| crystal | system | theory | remark | q for E_VBM ≤ EF ≤ E_CBM in a-InGa3Zn2O8 [e] |
|---|---|---|---|---|
| a-Al2O3/a-InGa3Zn2O8 interface with a nearby oxygen vacancy | d = 1.9 Å from interface 1 into a-Al2O3, first shell 2 Al / 1 Ga | hybrid DFT (HSE06) | one site in one model; shallow levels aren't counted; a nearby site is lower; a lower state of another sort isn't counted; a lower structure may be missing | 2 |